Simulation summary

Q: What does HSE06 (partly with r²SCAN force constants) + T-matrix and Boltzmann transport give for a vacancy on B's site in cubic BAs (F-43m) (charge -3, no free-carrier scattering) (remark: the same calculation in r2SCAN missed its lab check on dopants that give free carriers; from a small supercell, whose images affect the defect strongly; a lower structure may have been missed; this charge state may not be the stable one)?
A: The lattice thermal conductivity at 300 K (1e17 defects/cm³) is 1560 W/(m K), the lattice thermal conductivity at 300 K (1e18 defects/cm³) is 1180 W/(m K), the lattice thermal conductivity at 300 K (1e19 defects/cm³) is 424 W/(m K), the lattice thermal conductivity at 300 K (1e20 defects/cm³) is 120 W/(m K) and the lattice thermal conductivity at 300 K (1e21 defects/cm³) is 43.4 W/(m K).

Q: What does r²SCAN+rVV10//rev-vdW-DF2 give for the C(CHCH)CCHCHCHCH ring adsorbed on Ru(10-15) (remark: the same calculation in rev-vdW-DF2 missed its lab check)?
A: The formation energy (against CH4(g) and H2(g)) is 6.79 eV.